First-principles data

At the r²SCAN+U+rVV10 level, VAsO4F [#19] shows an E_form of -2.00 eV atom⁻¹.
At the r²SCAN+rVV10 level, MgCu2SiTe4 [#31] shows an E_form of -0.31 eV atom⁻¹.
According to r²SCAN+rVV10, spinel Sc2ZnSe4 has an E_form of -1.63 eV atom⁻¹.
At the r²SCAN+rVV10 level, chromium dioxide [#59] shows an E_form of -2.07 eV atom⁻¹. In the lab, CrO2 (P42/mnm) shows a formation enthalpy of -139 kcal/mol (298 K).
At the r²SCAN+U level, Mo2BaO4 [#18] shows an E_form of -2.29 eV atom⁻¹.
At the r²SCAN+rVV10 level, AsTeCl [P63mc] shows an E_form of -0.41 eV atom⁻¹.
According to r²SCAN, ZnSi2O5 [#4] has an E_form of -2.67 eV atom⁻¹.
According to r²SCAN+rVV10, IrInFeS5 [#12] has an E_form of -0.49 eV atom⁻¹.